Computed values

## SrGaGeH [P3m1]
r2SCAN+rVV10 results
E_f: -0.61 eV/atom

## CoTaTe2 [P21/c]
r2SCAN+rVV10 results
E_f: -0.30 eV/atom